| Formula | Case | Method | Remark | Result |
|---|---|---|---|---|
| (0001) surface of ruthenium with every fcc hollow occupied by one hydrogen atom | C atom (bonded to 2 H and C, and to 2 Ru of the surface) of intact adsorbed C2H2, surface coverage 0.99 nm⁻² | r2SCAN ΔSCF on r2SCAN+rVV10 geometries | at best metastable, as a reacted form is lower; a bond of the surface opens | binding energy of the C 1s photoemission line (zero at the Fermi level, calibrated using one measured line) 283.94 eV |
| H interstitial close to the Si(001)/Si2N2O interface | 1.3 Å into Si, measured from interface 2, 2 Si bonds (q = +1), 1 Si bonds (q = -1) | TASK | one site in one model; the same calculation in HSE06 missed its lab check | Hubbard U of the defect level, U_eff, with q = 0 as the middle charge state -0.54 eV |
| interstitial H in amorphous In-Hf-O with an In/Hf atomic ratio of 5/1 | averaged across sites | DD-PBE0 | a learned potential made the glass; not checked against measurements; in r2SCAN it would probably ionise first at some sites | lowest single-jump barrier, M–H → M′–H, charge -1 0.88 eV |
| a-InZnO (In:Zn = 5:1) | O atom (bonded to 3 In; 3.23 Å from the defect) at an O vacancy holding two H (charge 0; as two H on metals; the missing O was bonded to 3 In; nearest metals In at 1.8 Å, In at 2.2 Å, In at 2.3 Å, In at 3.1 Å and In at 3.3 Å) | LAK on r2SCAN geometries | such values missed their lab check; a learned potential made the glass; includes a lasting rearrangement of the glass | ¹⁷O quadrupolar coupling constant C_Q 2.86 MHz |
| otherwise clean Si(001)-(2×1) with a Ge top layer | reaction B(C2H5)2* → BC2H5* + H* + C2H4(g) (β-hydride elimination; the group's β H atom goes to a surface Ge atom that is three or more bonds from its site) at the two atoms of one dimer (Ge-B(C2H5)2 and Ge-H), cell cross-section 2.36 nm² parallel to the surface | r2SCAN+rVV10 | - | zero-point vibrational contribution to the energy of reaction to the separated products -0.23 eV |
| a-GaZnO (Ga:Zn = 1:1) | 11 O atoms (those within 4 Å of the defect) at an O vacancy (charge 0; the missing O was bonded to 2 Ga and 1 Zn; nearest metals Ga at 1.4 Å, Zn at 1.8 Å, Ga at 2.0 Å, Zn at 3.1 Å and Zn at 3.2 Å) | DFT-r2SCAN | not checked against measurements; a learned potential made the glass | average initial-state O 1s core-level binding energy shift relative to the same atoms in the defect-free structure 0.11 eV |
| reaction AlCpCl2* → AlCl2* + (Cp)* on Al-terminated NiAl(100) | - | harmonic transition-state theory on r2SCAN+rVV10//rev-vdW-DF2 | the same calculation in rev-vdW-DF2 missed its lab check on barriers | log10 k_b (s⁻¹ per site, unit coverages) at 300 °C 7.9; base-10 logarithm of the reactive sticking coefficient at 300 °C 0.0 |
| amorphous phase of InGaZnO4 (270 K/ps quench) | Zn atom (with a share of the trapped electrons; neighbours O at 1.91 and 1.93 Å; nearest metal In at 2.61 Å; 1.48 Å from the defect) at an O vacancy with one H 3.6 Å away (charge -1; as H on metal; the missing O was bonded to 2 In and 1 Ga; the metals nearest to the vacant site are Zn at 1.5 Å, In at 1.9 Å, Zn at 2.1 Å, Zn at 2.6 Å and Ga at 3.0 Å) | r2SCAN ΔSCF | not checked against measurements; a learned potential made the glass; metals trap two of the electrons, and in HSE06 such forms are almost never as stable as charge +1; includes a lasting rearrangement of the glass; without the cell's charged background, about 0.2 eV higher per unit of positive charge | Zn 2p core-level binding energy shift relative to the Zn average in the defect-free film 0.42 eV |